We ran HSE06+D3 on (S12)(CO2) (#166) and found that its formation energy is -0.24 eV/atom.
When Cu6TaNbTe8 (100) (#216) is calculated with r2SCAN, the surface energy is 0.40 J/m2.
We ran AMSET (r2SCAN's bands fitted to HSE06's, without spin-orbit coupling) on titanium dioxide-II (#60) (temperature: 300, bands: hse06, carriers: holes, doping: 19) and found that its Seebeck coefficient with 10¹⁹ holes per cm³ at 300 K by AMSET is 350 μV/K, its peak power factor with holes at 300 K by AMSET is 26.2 μW/(cm K²), its peak power factor with holes at 300 K by AMSET along the best axis is 45.9 μW/(cm K²), its ratio of the best axis's peak power factor with holes at 300 K by AMSET to the worst axis's at that doping is 3.7 and its peak figure of merit with holes at 300 K for an assumed lattice is 0.57.
When SnICl (#156) is calculated with r2SCAN with the gap of HSE06, with independent particles, the film's extinction coefficient k at 248 nm is 2.09 and the film's refractive index n at 248 nm is 3.08.
We ran r2SCAN on Th2SiH2S (#164) (temperature: 300) and found that its lattice thermal conductivity in its best direction at 300 K by the Boltzmann equation in r2SCAN is 15.05 W/(m K), its mean lattice thermal conductivity with one isotope of each element at 300 K by the Boltzmann equation in r2SCAN is 13.44 W/(m K), its share of the heat-carrying phonons' scattering that is by four-phonon collisions at 300 K by the Boltzmann equation in r2SCAN is 5.3 %, its free path beyond which half of the heat is carried at 300 K by the Boltzmann equation in r2SCAN is 63.8 nm, its lattice thermal conductivity along a at 300 K by the Boltzmann equation in r2SCAN is 15.05 W/(m K) and its lattice thermal conductivity along b at 300 K by the Boltzmann equation in r2SCAN is 15.05 W/(m K).
When LiZnGaO3 (Cmc21) is calculated with r2SCAN, the mean electron effective mass is 0.34 m_e.
When the (101) surface of Ti3Mo (Immm) is calculated with r2SCAN, the work function is 3.65 eV.
We ran HSE06 on bixbyite-type Zr2ON2 (#73) and found that its calculated least direct gap is 2.89 eV.